Computed values

Crystal  Space group  Functional  Volume [Å³/atom]
C8H22N2O7  P2_1  r2SCAN+rVV10  8
Mg3Rh2Al7  C2/c  r²SCAN  18
NaLiGaBr3  P2_1/m  r2SCAN+rVV10  28
Y2Ru5SiB2  P4/mbm  r²SCAN  14